Computed values

With hybrid DFT (HSE06), we obtain for Y3Cu4Zn2 (C2/m) a calculated E_gap of 0.0 eV.
With DFT (LDA), we obtain for Mg2CdSc3Ta3 (Fmm2) a calculated E_gap of 0.0 eV.
Calculations on the (11-20) surface of LaAu2ZnGa2 (P-3m1) (8.8 Å film) with HSEsol yield a calculated E_gap of 0.0 eV.
With BEEF-vdW, we obtain for the (010) surface of Cu2SiSeTe2 (Cmc21) (7.0 Å film) a calculated E_gap of 0.0 eV.
With TM, we obtain for CuHg2GaS4 (I-42m) (remark: doubtful: the gap is so narrow that the bands may be crossed or inverted) a calculated E_gap of 0.1 eV.
Calculations on a two-dimensional structure of MnGeCl4 (C2/m) (1 layer) with hybrid DFT (HSE06) yield a calculated E_gap of 4.1 eV.
With hybrid DFT (HSE06), we obtain for RbKCdO2 (I4mm) a calculated E_gap of 3.0 eV.
Calculations on Sc5Ru4In (P4/mmm) with HISS yield a calculated E_gap of 0.0 eV.
With hybrid DFT (HSE06), we obtain for HfW2RuO8 (Cmm2) a calculated E_gap of 0.0 eV.
Calculations on MoNi2 (I4/mmm) with DFT (LDA) yield a calculated E_gap of 0.0 eV.
With PBEsol+DMFT, we obtain for a (001) film of ZrTiSn (about 8 Å thick (on the ordered crystal's own axes)) a calculated E_gap of 0.0 eV.
With HSE12s, we obtain for Ti2BN (100) (Cmcm) (7.8 Å film) a calculated E_gap of 0.0 eV.
Calculations on ZrRhGe (010) (Pnma) (4.0 Å film) with DFT (r2SCAN) yield a calculated E_gap of 0.0 eV.
With rVV10, we obtain for HfZr2S2Se4 (Cm) a calculated E_gap of 0.5 eV.
With r2SCAN+D3(BJ), we obtain for a sheet of WMoS3Se (Pmn21) (3 layers) a calculated E_gap of 0.8 eV.
With hybrid DFT (HSE06), we obtain for ordered NaTaSe0.5S1.5 (11-20) (P3m1) (8.5 Å film) a calculated E_gap of 0.0 eV.
Calculations on ordered In0.25Al0.75P (010) (Cm) (3.9 Å film) with DFT (PBEsol) yield a calculated E_gap of 2.1 eV.
With HISS, we obtain for Sc2Pd2Ga (Immm) a calculated E_gap of 0.0 eV.
Calculations on ordered Ga0.4Al0.6As0.6Sb0.4 (100) (Imm2) (6.2 Å film) with hybrid DFT (HSE06) yield a calculated E_gap of 0.4 eV.
Calculations on Hg5SeTe4 (I-4) with hybrid DFT (HSE06) yield a calculated E_gap of 0.0 eV.
Calculations on SrTiSn2O6 (P4mm) with DD-r2SCANH yield a calculated E_gap of 2.8 eV.
With HISS, we obtain for the (110) surface of Fe5GaAl4 (P4/mmm) (8.1 Å film) a calculated E_gap of 0.0 eV.
With HSEsol, we obtain for CaAu5Ge2 (Immm) a calculated E_gap of 0.0 eV.
Calculations on a sheet of Hf2ZrSnS8 (Pm) (1 layer) with r2SCAN+rVV10 yield a calculated E_gap of 1.2 eV.
With hybrid DFT (HSE06), we obtain for a (10-10) film of Ti3Nb3GeSi2 (about 12 Å thick (on the ordered crystal's own axes), with Sn for the outermost Si) a calculated E_gap of 0.0 eV.
Calculations on Pt6Ni5Si (010) (Cmmm) (11.5 Å film) with DFT (r2SCAN) yield a calculated E_gap of 0.0 eV.
With hybrid DFT (HSE06), we obtain for ordered Ga0.4Al0.6P0.6Sb0.4 (Imm2) a calculated E_gap of 1.5 eV.
Calculations on ordered HgSn0.5Si0.5As2 (100) (I-4) (6.0 Å film) with hybrid DFT (HSE06) yield a calculated E_gap of 1.5 eV.
With DFT (PBEsol), we obtain for Hf4C3 (10-11) (R-3m) (5.6 Å film) a calculated E_gap of 0.0 eV.
Calculations on TiVSnS6 (R3) with rev-vdW-DF2 yield a calculated E_gap of 0.0 eV.
Calculations on Cs4CuAgAs2 (C2/m) with DD-r2SCANH yield a calculated E_gap of 2.0 eV.
With hybrid DFT (HSE06), we obtain for Sb4CuNiC2S4 (Cm) a calculated E_gap of 0.0 eV.